Calculated properties

With transition-state theory on r2SCAN+rVV10 (no better than guessing on published processes), we obtain for the initial uptake of MoO2Br2 with no inhibitor on bare TiN(100) vs. a-SiO2, σ(OH) = 4.1 nm⁻² (partial pressure of the precursor: 10 Pa) (remark: this method missed its lab check on sticking probabilities; first steps on ideal surfaces, not a film's selectivity; one patch of a glass that a learned potential made; the limits are for a further step that takes 1 s or no time; the slab has a lower form; this approach missed its lab check on selectivity; uptake on TiN(100) may be too high) a lower end of the estimated range of log10 of the TiN(100) versus SiO2 uptake-rate ratio at 250 °C of 2.2, a lower end of the estimated range of log10 of the TiN(100) versus SiO2 uptake-rate ratio at 400 °C of 2.8, a lower end of the estimated range of log10 of the TiN(100) versus SiO2 uptake-rate ratio at 550 °C of 3.2, a log10(r_TiN(100)/r_SiO2) upper bound (250 °C) of 4.6, a log10(r_TiN(100)/r_SiO2) upper bound (400 °C) of 4.7 and a log10(r_TiN(100)/r_SiO2) upper bound (550 °C) of 4.7.